First-principles data

product complex of the gas-phase ligand exchange SiH2I2 + Al(N(CH3)2)3 → SiHI2N(CH3)2 + AlH(N(CH3)2)2, S = 0 | PBE0-D3(BJ)//ωB97X-D3(BJ) (remark: not checked against measurements) | 298 K enthalpy referenced to the isolated reactants: -90.7 kJ mol⁻¹
complex between the products Pt(NH₂)₃F₃ and HF of the gas-phase Pt(NH₂)₂F₄ + NH₃ protolysis, S = 0 | r2SCAN-D4//ωB97X-D3(BJ) (remark: not checked against measurements; spin-contaminated; a species has a lower, rearranged form) | 298 K enthalpy referenced to the isolated reactants: -91.8 kJ mol⁻¹
pre-reaction complex of the gas-phase protolysis Hf(CH₃O)(NH₂)₃ + NH₃ → Hf(NH₂)₄ + CH₃OH, S = 0 | PW6B95-D3(BJ)//ωB97X-D3(BJ) (remark: not checked against measurements) | 298 K enthalpy referenced to the isolated reactants: -48.2 kJ mol⁻¹
intermediate of the gas-phase ligand exchange MnCp2 + Al(CH3)3 → Mn(CH3)Cp + Al(CH3)2Cp, sextet, with both the old and the new bonds | PBE0-D3(BJ)//ωB97X-D3(BJ) (remark: not checked against measurements; a ground state's spin is unsure) | 298 K enthalpy referenced to the isolated reactants: -51.2 kJ mol⁻¹